Crystal  Space group  System  Method  Result
W2Ta2SSe7  P3m1, no. 156  -  PBE+D3(BJ)  heat of formation -0.7 eV atom⁻¹
Fe2Tl2F7  Imma, no. 74  -  r2SCAN  net magnetization 0.1 μB per atom
aluminum nitride  F-43m, no. 216  (111)-plane biaxial strain: +2.25%, cell clamped out of plane  PBEsol  E(ε) − E(0) 16.23 meV per atom; avg. in-plane stress (+ = tension) 10.68 GPa
Ta2NbWAl12  Pmmm, no. 47  at 20 GPa  PBEsol  volume per atom 14 Å³/atom